ωB97X-D3(BJ) predicts that gaseous GeMe3(OCH2CF3)⁻ (doublet, anion of: trimethyl(2,2,2-trifluoroethoxy)germane) (remark: the ion is at best metastable) has a max Hirshfeld ρ_spin on one CH₃ ligand of 0.20 and a Hirshfeld spin population on the 2,2,2-trifluoroethoxo ligand of 0.20.

ωB97X-D3(BJ) predicts that the formation of [Ir(SiH2Cl)(acac)Cl] from [Ir(acac)] and SiH2Cl2 by gas-phase oxidative addition (acac: acetylacetonate) has an Ir Hirshfeld charge (product) of 0.24 e.

rev-vdW-DF2 gives the reaction CHOH* → COH* + H* on Si-terminated NiSi2(111) (remark: this method missed its lab check) an activation barrier relative to the adsorbed reactant of 1.43 eV.

r2SCAN+rVV10//rev-vdW-DF2 gives the reaction Ti(NH2)* → Ti* + NH2* on N/Ti-terminated TiN(100) (remark: this method puts whole depositions too far uphill) a reaction energy relative to isolated adsorbed species, without coadsorbate interactions of 1.63 eV.

LAK + Landauer transport gives the D023 Al3Zr(114) / 7.7 O atoms per nm² / D023 Al3Zr(114) junction (stacking from bottom to top, close-packed rows parallel, leads aligned) (remark: the same calculation in r2SCAN missed its lab check on sharp joins of pure metals; an idealized interface) an AR of 2.57 fΩ m², an electron reflection coefficient R (mean) of 49.5 % and a Landauer G/A of 0.1921 ×10¹⁵ S/m².

rev-vdW-DF2//r2SCAN+rVV10 predicts that the reaction H2(g) + Cl* → H* + HCl(g) (exchange with a surface group; the two bonds swap partners) at a surface Sn atom next to Ge on Cl-covered Ge(001)-2×1 (2.56 nm² cell) (remark: not checked against measurements) has a binding energy before reaction (negative if bound) of -0.03 eV, a reaction energy after desorption of the gaseous product, relative to the separated reactants of 0.72 eV, a reaction energy excluding product desorption (separated reactants to adsorbed products) of 0.54 eV and a ΔE_des of the gaseous product of 0.18 eV.

r2SCAN with HSE06 band edges predicts that an oxygen-for-nitrogen substitution in Si2CN4 [Aea2, No. 41] (lattice site of multiplicity 8 and Wyckoff letter b, bonded to 1 C, bond lengths averaging 1.21 Å) (remark: the host's gap may be too narrow; this method missed its lab check) has an E(0/+1) - E_VBM of 2.69 eV, an E_CBM - E(0/+1) of 3.08 eV, an E(−1/0) - E_VBM of 3.40 eV and an E_CBM - E(−1/0) of 2.37 eV.

RPA on r2SCAN's orbitals predicts that an extra Al atom in amorphous Si4O5N2 (charge +1, mean over cells) (remark: not checked against measurements; a learned potential made the glass; a lower path may be missing; from 1 of 2 cells) has a shift relative to r2SCAN in the migration barrier over 10 Å from the lowest site of 0.03 eV.